First-principles data

Neutral antisite S on the Se sublattice (site 1 of 2) in Se2S (P21, monoclinic) (48-atom host supercell) was studied in rVV10, where its calculated widest band gap in the vicinity of the Fermi level equals 1.276 eV and its calculated occupied-unoccupied gap equals 1.276 eV.

Within TASK, Al incorporated on the Zn sublattice (site 6 of 8) in Zn8S5Te3 (Cm, monoclinic) (x_Al = 12.5%) is found to have a calculated widest band gap in the vicinity of the Fermi level of 1.928 eV and a calculated occupied-unoccupied gap of 0.000 eV.